Compound; Space group; System; Method; Remark; Result
ordered Cd0.5Zn0.5Te; No. 8; Cd self-interstitial (Cd(i)); r²SCAN+rVV10 with HSE06 band edges; -; "(+2/+1) thermodynamic transition level above the valence band edge 1.06 eV; (+2/+1) thermodynamic transition level below the conduction band edge 0.77 eV; (+1/0) thermodynamic transition level above the valence band edge 1.29 eV; (+1/0) thermodynamic transition level below the conduction band edge 0.54 eV"
orthorhombic iridium monosilicide; -; neutral Ir vacancy (VIr), Ir-rich growth conditions; r²SCAN; -; "defect formation energy (no ionic relaxation) 2.31 eV; total moment difference (final − initial) 0.0 μ_B"
silver copper sulfide; No. 62; P substituting for S (PS); r²SCAN with HSE06 band edges; -; "(0/-1) thermodynamic transition level above the valence band edge 0.03 eV; (0/-1) thermodynamic transition level below the conduction band edge 1.19 eV"
Co-Ga-Al compound Co3GaAl2; No. 123; (100) slab, top layer a half-occupied layer of GaAl2, then 3 Co; r²SCAN; -; vacuum work function 4.12 eV
vacancy-ordered double perovskite cesium chloroplatinate; -; (331) slab, top layer 2 Cl, then CsCl, from the bulk band edges; HSE06; -; ionisation energy 7.95 eV
zinc selenide; -; Sn(i) migration, neutral; r²SCAN; this method missed its lab check; migration energy E_m for 3D transport 0.37 eV
α-pentatantalum trisilicide; No. 140; dilute limit of Sc doping; r²SCAN; it replaces Ta; "solution energy referenced to the solute chemical potential at saturation -0.07 eV; volume change 3.4 Å³ per solute atom"
ordered AgInSe0.5S1.5; No. 5; In vacancy (VIn), defect formation energy minimized over growth conditions; r²SCAN+rVV10 with HSE06 band edges; further charges may be stable; "E_f(q = +3, E_F = E_VBM) 2.34 eV; E_f(q = +2, E_F = E_VBM) 2.23 eV; E_f(q = +1, E_F = E_VBM) 2.28 eV; E_f(q = -1, E_F = E_VBM) 3.17 eV"
1T-HfS2; P-3m1; Cl on S's site, in the growth that favours it most; r²SCAN+rVV10 with HSE06 band edges; further charges may be stable; "E_f(q = +1, E_F = E_VBM) -1.33 eV; E_f(q = 0, E_F = E_VBM) 0.51 eV"
platinum tetrafluoride; No. 43; Tm substituting for Pt (TmPt), defect formation energy minimized over growth conditions; r²SCAN with HSE06 band edges; further charges may be stable; "E_f(q = 0, E_F = E_VBM) 2.38 eV; E_f(q = -1, E_F = E_VBM) 3.83 eV"
LaIr2Si; Cmcm; (001) surface, ending in LaIr2Si over LaIr2Si; r²SCAN; -; vacuum work function 3.81 eV
ordered MoSe1.5S0.5; No. 156; F substituting for S (FS); r²SCAN+rVV10 with HSE06 band edges; -; "zero-phonon transition energy for electron capture by the q = +1 defect 0.70 eV; Franck-Condon shift d_FC for capture of an electron by a center of charge +1 0.25 eV; mean phonon energy of the q → q − 1 electron-capture transition with q = +1 16 meV; Huang–Rhys factor S (lower bound, electron capture, q = +1) 15.5; classical nonradiative multiphonon (NMP) barrier for electron capture in charge state +1 0.21 eV; PL peak position for radiative electron capture by the +1 charge state 0.45 eV"